r2SCAN meta-GGA run on interstitial Rb atom in porous organosilicate glass (SiCOH) with two methyls per three Si atoms, total charge +1, sample mean over the set of cells (remark: the glass is a bond-switching model) finished: Q_Bader(Rb) at the initial minimum of the migration path = 0.93 e, total spin magnetic moment at the initial NEB endpoint = 0.0 μ_B, minimum Rb–neighbour separation at the beginning of the migration path = 2.94 angstrom, E_strain of the glass (initial state of migration) = 0.30 eV